{"formula": "CsCl-type RhAl, Σ3 (111)[11̄0] symmetric tilt GB", "case": "loaded normal to the GB at 0 K, lateral dimensions fixed, 28-site bicrystal, minimum width 4.2 Å, GB spacing 12 Å, 450 eV cutoff, strain relative to the clean bicrystal length, tension positive", "xc": "RPBE", "σ_n at ε = 0% [GPa]": -0.4, "σ_n at ε = 3% [GPa]": 6.8, "σ_n at ε = 6% [GPa]": 12.1, "σ_n at ε = 9% [GPa]": 15.9, "σ_n at ε = 10.5% [GPa]": 17.4, "σ_n at ε = 11.25% [GPa]": 14.2}
{"formula": "fcc Cu Σ5(210)[001] symmetric tilt grain boundary with substitutional Mg", "case": "areal density of 1 Mg per 0.14 nm² of interface, extension normal to the interface at 0 K, in-plane cell vectors frozen, 30-site bicrystal, minimum width 3.6 Å, interfaces 12 Å apart, strain relative to the Mg-free bicrystal length, tensile stress positive", "xc": "RPBE", "remark": "not fully relaxed", "σ_n at ε = 21% [GPa]": 6.7}
{"formula": "CsCl-type NiAl, Σ3 (112)[11̄0] symmetric tilt GB", "case": "loaded normal to the GB at 0 K, lateral dimensions fixed, 44-site bicrystal, minimum width 4.0 Å, GB spacing 13 Å, 450 eV cutoff, strain relative to the clean bicrystal length, tension positive", "xc": "DFT-PBEsol", "σ_n at ε = 0% [GPa]": -0.3, "σ_n at ε = 3% [GPa]": 7.3, "σ_n at ε = 6% [GPa]": 13.4, "σ_n at ε = 9% [GPa]": 18.3, "σ_n at ε = 12% [GPa]": 21.8, "σ_n at ε = 13.5% [GPa]": 23.0}